Calculated properties

With DFT-PBEsol, we obtain for CaAl2 (space group I4/mmm) (on the lattice of CaCd2) (remark: without LO-TO splitting) an ω_max(Γ) of 217 1/cm.
With DFT-PBE, we obtain for B8 Co1 Mn1 (space group #10) (-1.5% (001) biaxial strain) a volume per atom of 7.1 Å3/atom.